First-principles data

Within DFT (r2SCAN), Sn₅Co₄ (Pnma) is found to have a total magnetic moment per atom of 0.00 μB/atom.
Within DFT (r2SCAN), RhV₆Hf (P4mm) is found to have a largest atom-resolved magnetic moment of 1.54 Bohr magnetons, a magnetisation μ0M of 0.00 T, an absolute DOS spin polarization at EF of 0.00 % and an energy change from FM to the most stable non-FM ordering of -22 meV per magnetic atom.